DFT results

Task: estimate the r2SCAN meta-GGA result for Ti₃In₅ [Pmmm].
Answer: computed energy gap 0.00 eV